According to DFT (r2SCAN), the (001) AlCoFe14 surface (Cmmm, No. 65) (Fe2CoAl-terminated, with 4 Fe beneath and, on the other side, terminated by 4 Fe, with 4 Fe and 4 Fe beneath) has an avg. surface energy γs of 2.43 J/m² and a half the trace of the mean surface stress tensor (tensile positive) of 1.7 N/m.